DFT results

When Al on Ga's site with added H near the interface of amorphous SiO2 on amorphous InGaZnO4 (model 2) (2.3 Å into the amorphous InGaZnO4 from interface 1) is calculated with HSE06 (remark: one site in one model; not checked against measurements), the binding energy (positive if bound) relative to interstitial H 5.0 Å into the amorphous InGaZnO4 (Fermi level at the VBM of amorphous InGaZnO4) is 0.21 eV, the binding energy (positive if bound) relative to interstitial H 5.0 Å into the amorphous InGaZnO4 (Fermi level at mid-gap of amorphous InGaZnO4) is 0.21 eV and the binding energy (positive if bound) relative to interstitial H 5.0 Å into the amorphous InGaZnO4 (Fermi level at the CBM of amorphous InGaZnO4) is 0.21 eV.